Computed values

ScY2AlN4 (space group Cmmm); vdW-DF-cx; V/N: 12.6 A^3/atom